Q: What does rev-vdW-DF2 give for F incorporated interstitially just under the mixed Al–Ir termination of IrAl(110) (the most weakly bound atom of an adsorbed layer of 5.9 F atoms/nm² (3 per cell), with the others left on the surface, most stable site 2.15 to 4.3 Å deep) (remark: a whole plane shifted sideways, so it may depend on the slab's size; metastable, as a structure with a displaced host atom lies over 1 eV lower)?
A: The height of F above the clean surface's top atoms is -2.86 Å, the distance from F to the nearest Al is 1.79 Å, the distance from F to the nearest other F of the layer is 4.83 Å and the Bader charge of F is -0.95 e.

Q: What does r2SCAN ΔSCF give for the amorphous phase of In-Ga-Zn-O with 3:2:1 cation stoichiometry (defect-free, quenched sample 6) (remark: such values missed their lab check; a learned potential made the glass)?
A: The change in the mean binding-energy difference O 1s less In 3d (relative to crystalline In2O3) is 0.08 eV, the change in the mean binding-energy difference O 1s less Ga 2p (relative to crystalline β-Ga2O3) is -0.41 eV and the change in the mean binding-energy difference O 1s less Zn 2p (relative to crystalline ZnO) is -0.42 eV.

Task: estimate the r²SCAN result for the O atom (of those within 4 Å) whose 1s level changes most at an O vacancy (charge 0) in amorphous In-Zn oxide (In:Zn = 2:1) (remark: such values missed their lab check; a learned potential made the glass; some sites may ionize in a larger cell; some sites aren't minima in HSE06; some sites include a lasting rearrangement of the glass).
Answer: size of the quadrupole coupling C_Q of ¹⁷O (mean over the 5 sites where it's bonded to 4 In) 2.57 MHz

Task: estimate the HSE06 result for Sc incorporated on the Hf sublattice next to Ta incorporated on the Hf sublattice (Sc_Hf–Ta_Hf) in polar orthorhombic hafnium dioxide [Pca2₁] (charge +1, spin 1/2, about C1 symmetry, nucleus: O with 1 Sc at 2.15 Å and 2 Hf at 2.24 Å, with the most spin) (remark: the electron may be partly the host's own).
Answer: net p spin on the atom (in its PAW sphere) 0.660 electrons

Task: estimate the r2SCAN+rVV10 on r2SCAN geometries result for the recoil ejection of SiBr from the surface of Si(100)-(2×1), with one Br on each dimer atom (kick along the outward normal to the group SiBr as a whole, which has 3 Si-Si bonds to the surface and whose Si lies 2.10 Å below the highest atom, 1.18 nm² cell at 0 K) (remark: the same calculation in r2SCAN missed its lab check on differences between elements' cohesive energies).
Answer: frozen-atom removal energy (to take neutral SiBr far away with every atom frozen) 6.47 eV

Q: What does PBEsol give for the polar Pca2₁ phase of ZrO₂ with 3.12 cat.% Ge and 3.12 cat.% Ti (stress-free, one quasi-random Zr30GeTiO64 cell, uniform polarization reversal with oxygen crossing the cation planes, through Pbcm) (remark: the same calculation in r2SCAN+rVV10 missed its lab check; real films switch at far lower fields)?
A: The intrinsic coercive field from the path's steepest slope (forward) is 14.6 MV/cm and the intrinsic coercive field from the path's steepest slope (backward) is 14.6 MV/cm.

Task: estimate the CCSD(T)//ωB97X-D3(BJ) result for dissociative electron capture by TaF₄(OH) in the gas phase giving TaF₄ + OH⁻ (remark: not checked against measurements).
Answer: thermochemical threshold energy at 0 K 3.24 eV

Q: What does HSE06 on r2SCAN geometries give for an O atom (neighbours In at 2.16 Å (which has 5 O), In at 2.18 Å (5 O), In at 2.24 Å (5 O), In at 2.44 Å (6 O); 2.33 Å from the defect) at an O vacancy holding one H (charge +1; as H on metal; the missing O was bonded to 2 In and 1 Ga; nearest metals Ga at 1.9 Å, In at 2.3 Å, In at 2.6 Å, In at 3.2 Å and In at 3.4 Å) in amorphous In-Ga oxide (In:Ga = 2:1) (remark: such values missed their lab check; a learned potential made the glass)?
A: The quadrupole coupling C_Q of ¹⁷O is 2.72 MHz and the field-gradient asymmetry η is 0.43.

Task: estimate the r²SCAN result for Ga-for-Ta substitution in amorphous Ta₄N (mean over sites) (remark: a learned potential made the glass).
Answer: Bader charge of Ga -0.53 e, Bader volume of Ga 16.9 Å³, magnetic moment of Ga 0 μB and distance from Ga to its nearest atom 2.50 Å

Q: What does r2SCAN on r2SCAN+rVV10 geometries give for a surface Al atom (bonded to 6 Al, and to C of the adsorbate; 0.5 Å above the adsorbate-free surface's top heavy atom) beside the adsorbed product of the step Pt(MeCp)Me3 → Pt(MeCp)Me2* + Me* on Al(111) (clean surface) (coverage 0.91 per nm²) (remark: the product may have lower forms)?
A: The Bader charge of Al (ground state) is 1.00 e and the Bader charge of Al (with the core hole, counting its charge) is -0.26 e.

Q: What does rev-vdW-DF2 give for a 2-atom In cluster on bare GaAs(110) (lowest form found, unreacted with the surface) (remark: the same calculation in r2SCAN+rVV10 missed its lab check; the flat form isn't level)?
A: The binding energy per atom against isolated adatoms (positive if bound) is 0.15 eV, the energy to detach one atom as an isolated adatom is 0.31 eV and the binding energy per atom against free atoms (positive if bound) is 2.07 eV.

Task: estimate the HSE06 result for oxygen interstitial near the heterointerface of an amorphous HfO₂ film on amorphous InGaZnO₄ (0.7 Å into the amorphous InGaZnO4 from interface 1, bonded to 1 In + 1 O at charge +1, bonded to 1 Ga + 1 In + 1 Zn at charge -2) (remark: one site in one model; includes a wider rearrangement of the stack; the defect moves or rebonds away from this site; not converged with the cell's size; its depth differs with its charge; this method missed its lab check).
Answer: effective correlation energy U (charge -1) -0.88 eV

Q: What does r2SCAN with a full core hole give for an O atom (neighbours Zn at 1.92 Å (which has 4 O), Zn at 1.94 Å (5 O), Zn at 1.97 Å (5 O), Zn at 2.01 Å (5 O)) in amorphous phase of In-Ga-Zn-O with 1:3:6 cation stoichiometry (defect-free, quenched sample 5, 1 eV broadening, energy scale calibrated to ZnO's measured peak) (remark: not checked against measurements; a learned potential made the glass)?
A: The peak cross-section of the O K-edge absorption (1st of 2 peaks) is 1.01 Mb and the peak cross-section of the O K-edge absorption (2nd of 2 peaks) is 0.62 Mb.

Q: What does PW6B95-D3(BJ)//ωB97X-D3(BJ) give for the gas-phase reaction ZrCl₂I₂ + HI → ZrClI₃ + HCl (remark: the same calculation in ωB97M-V missed its lab check on activation energies)?
A: The activation enthalpy at 298 K (from separated reactants, singlet path) is 28.8 kJ/mol.

Q: What does r²SCAN give for diffusion of interstitial Fe in m-zirconium oxide (path: the lowest for long-range travel along one line, charge +3) (remark: a change of spin could lower the barrier; not checked against measurements)?
A: The migration barrier is 3.16 eV.

Task: estimate the HSE06 ΔSCF on r2SCAN+rVV10 geometries result for a surface N atom (bonded to 3 Si, and to Zr of the adsorbate; 0.3 Å below the adsorbate-free surface's top heavy atom) beside reacted ZrCl4 (split into Cl2Zr (on N and Si) and 2 × Cl (on Si)) on bare β-Si₃N₄ (101̄0) surface (coverage 0.76 per nm²) (remark: its lab check passed, but had no case like this; other products may be lower).
Answer: core-level N 1s binding energy (from the vacuum level of the adsorbate-free surface, calibrated to one measured line) 404.59 eV and core-level N 1s binding-energy shift (relative to the substrate's own line) 1.00 eV

Q: What does optB86b-vdW on r2SCAN geometries give for Mn migration by the vacancy mechanism in NbC [Fm-3m] (on Nb's site, paired with a vacancy of Nb) (remark: not checked against measurements)?
A: The solute-vacancy binding energy (positive if they attract) is 0.17 eV.

Q: What does HSE06 give for F incorporated on the O sublattice next to F incorporated on the O sublattice (F_O–F_O) in sinoite (disilicon dinitride oxide) (charge -1, spin 1/2, about Cs symmetry, nucleus: F with 2 Si at 1.91 to 1.92 Å, part of the defect, 1.91 Å from the atom with the most spin) (remark: this charge is never the stable one; in a test radical the isotropic part was over 25% off the all-electron value)?
A: The principal ¹⁹F hyperfine value (smallest in size) is 323 MHz, the principal ¹⁹F hyperfine value (middle in size) is 323 MHz, the principal ¹⁹F hyperfine value (largest in size) is 757 MHz and the core-polarization part of the isotropic ¹⁹F hyperfine coupling is -93.4 MHz.

Task: estimate the r2SCAN+rVV10//rev-vdW-DF2 result for bond cleavage in CH₃CH₂OH* yielding CH₃CH₂O* and H* on the (111) facet of Ir after preadsorption of 1.9 C5H4Et per nm² (1.61 nm² cell) (remark: not checked against measurements).
Answer: reaction energy (each species adsorbed separately) 0.05 eV

Q: What does HSE06 ΔSCF on r2SCAN geometries give for Mg incorporated on the Ti sublattice next to a H interstitial (Mg_Ti–Hᵢ) in antiferrodistortive strontium titanium oxide (charge -1, atom: O with 1 H at 0.98 Å, 1 Mg at 2.08 Å, 1 Ti at 2.08 Å and 4 Sr at 2.63 to 3.00 Å, 1.0 Å from the defect) (remark: such values missed their lab check)?
A: The core-level O 1s binding-energy shift (relative to the same site in the perfect crystal) is 1.85 eV and the core-level O 1s binding-energy shift (relative to the mean over O's sites in the perfect crystal) is 1.86 eV.

Q: What does r2SCAN-D4//ωB97X-D3(BJ) give for the gas-phase reaction Ir(CH₃O)F₅ + CH₃OH → Ir(CH₃O)₂F₄ + HF (remark: the same calculation in ωB97M-V missed its lab check on activation energies; one step's saddle wasn't found in DFT; strong spin-orbit coupling is left out)?
A: The transition-state enthalpy at 298 K (relative to the separated reactants, quartet path, step 2 of 2) is 108.0 kJ/mol.

Task: estimate the r²SCAN result for an O atom (bonded to 1 In and 2 Ga; to 2 In and 2 Ga without the defect; 3.12 Å from the defect) at an O vacancy (charge +2; the missing O was bonded to 1 In, 1 Ga and 1 Zn; nearest metals Zn at 2.4 Å, Ga at 2.8 Å, In at 2.9 Å, Ga at 3.1 Å and Ga at 3.2 Å) in amorphous In-Ga-Zn oxide (In:Ga:Zn = 1:2:1) (remark: not checked against measurements; a learned potential made the glass; without the cell's charged background, about 0.2 eV higher per unit of positive charge; with the core hole its sign may differ).
Answer: initial-state O 1s binding-energy shift (relative to its element's mean in the defect-free film) 0.09 eV and initial-state O 1s binding-energy shift (relative to the same atom without the defect) -0.11 eV

Task: estimate the HSE06 result for As incorporated on the Ga sublattice (As_Ga) in β-gallia (charge +1, spin 1/2, on the Ga site with 4 O at a mean 1.84 Å, about Cs symmetry, nucleus: O with 1 As at 1.77 Å and 2 Ga at 1.90 to 2.11 Å, 1.77 Å from the atom with the most spin, mean of 2 alike) (remark: this charge is never the stable one).
Answer: isotropic ¹⁷O hyperfine coupling a -51.6 MHz, axial ¹⁷O hyperfine coupling b (A∥ = a + 2b) -9.89 MHz, quadrupole coupling eQVzz/h of ¹⁷O 7.89 MHz, field-gradient asymmetry η 0.79, net spin on the atom (in its Voronoi cell) 0.055 electrons and net s spin on the atom (in its PAW sphere) 0.006 electrons

Q: What does LAK on r2SCAN geometries give for an In atom (with a share of the trapped electrons; neighbours O at 2.15, 2.23, 2.23 and 2.38 Å; nearest metal Ga at 2.70 Å; 1.59 Å from the defect) at an O vacancy with one H 2.5 Å away (charge -1; as H on metal; the missing O was bonded to 2 In, 1 Ga and 1 Zn; the metals nearest to the vacant site are In at 1.6 Å, Ga at 1.7 Å, Zn at 2.3 Å, In at 2.6 Å and In at 3.5 Å) in amorphous phase of In-Ga-Zn-O with 2:3:1 cation stoichiometry (remark: such values missed their lab check, which had only other elements; a learned potential made the glass; metals trap two of the electrons, and in HSE06 such forms are almost never as stable as charge +1)?
A: The quadrupole coupling C_Q of ¹¹⁵In is -250 MHz and the field-gradient asymmetry η is 0.63.